DFT results

1. TaIrCoAl (P4mm): HSE06 hybrid DFT density of states within about 0.2 eV of the Fermi level 0.439 states/eV per atom, mean Fermi velocity 6.339 10⁵ m/s
2. monoclinic Pb₃Si₄Ge (Pm, monoclinic): DFT (PBEsol) density of states within about 0.4 eV of the Fermi level 0.262 states/eV per atom, shear modulus (Hill average) 19.40 GPa, Young's modulus (Hill average) 51.79 GPa, highest zone-centre vibration of the computed cell 439.3 cm⁻¹, energy of mixing from Pb3Ge5 and Pb3Si5 in the Pmm2 structure 11.05 meV/atom, Poisson's ratio (Hill average) 0.335